First-principles data

Task: estimate the DFT-LDA result for perovskite CuKF3 (I4/mcm).
Answer: magnetic moment 0.00 Bohr magnetons per atom